Simulation summary

According to r2SCAN+rVV10 on rescaled r2SCAN geometries, one Cl atom captured by the N monovacancy in Ti2CN [I4_1/amd] (Cl next to 6 Ti, 8 C and 4 N, vacancy formation included, Cl from HCl releasing H2, removed N referenced to the pure element) (remark: not checked against measurements) has a solution energy E_sol excluding zero-point energy of 4.40 eV and a solution energy E_sol with r²SCAN ZPE of 4.42 eV.

According to r2SCAN+rVV10, one He atom in a-SiOₓ (x = 1.75, Si40O70 model) (energetically preferred site in one glass model, centered 3.16 Å from the nearest atom of the unperturbed network, closest approach He–O at 3.15 Å) (remark: not checked against measurements; the glass is a bond-switching model) has an incorporation energy E_inc (free-gas reference, negative means bound) of -0.04 eV and a ΔZPE of dissolution of 0.01 eV.